At the PBEsol at r²SCAN's lattice level, Ga on Si's site next to Mg on Si's site in 4H-SiC [P63mc] (4H polytype, charge 0, Cs symmetry) shows an interatomic distance d_Mg–C from the defect Mg, averaged over 4 adjacent C atoms of 2.107 Å.